Computed values

[r2SCAN+rVV10] BiAlTeCl4 (I-4, #82): energy of formation = -1.4 eV per atom
[r2SCAN meta-GGA] (11-22) Nb10Ge7 surface (P-31m, #162): work function = 4.2 eV
[RPBE] (001) LuMnSn2 surface (Pbam, #55): adsorption energy of H by RPBE = -0.60 eV, adsorption energy of OH by RPBE = -2.03 eV, adsorption energy of H less that of OH by RPBE = 1.44 eV
[r2SCAN meta-GGA] RaRuO3 (Pm-3m, #221): volume = 14 Å³ per atom
[r2SCAN meta-GGA] Hf2N (P42/mnm): density = 13.40 g/cm³, energy above competing phases = 10 meV/atom, cohesive energy = 7.25 eV/atom, states at Fermi level = 0.40 per eV per atom
[r2SCAN+U] Ca12Fe4Al4Zr7GeSi4O48 (P1, #1): net moment = 0.0 μB per atom
[r2SCAN+rVV10] (102) CuAl5 surface (P4/mmm, #123): surface energy = 1.1 J/m²
[r2SCANh] Ca7Pd8ScTe8O48 (P1, #1) (remark: the magnetic order is undecided): largest atomic moment = 0.57 μB, magnetisation = 0.01 T